Formula & Space group & Method & Result & measured \\
\hline
triclinic NbCaO4 & P-1 & r2SCAN & calculated direct gap Eg^dir 3.58 eV & - \\
orthorhombic gallium fluoride (GaF3) & Cmcm & r2SCAN & calculated direct gap Eg^dir 6.21 eV & GaF3 (R-3c): band gap 9.8 eV \\
monoclinic Sr5Ge2N6 & C2/c & r2SCAN & calculated direct gap Eg^dir 1.98 eV & - \\
trigonal Sr3Te2Se & P-3m1 & r2SCAN+rVV10 & calculated direct gap Eg^dir 2.77 eV; calculated band gap in the presence of spin-orbit coupling 1.83 eV & - \\